adsorbate-free GaAs(001)-β2(2×4), neutral Ge atom on Ga's site, 2.55 nm² surface cell | HSE06-D3(BJ)//r²SCAN+rVV10 (remark: r2SCAN+rVV10 missed its lab check) | segregation energy from the sixth atomic layer to the second atomic layer (a threefold site) (negative if favourable) -0.76 eV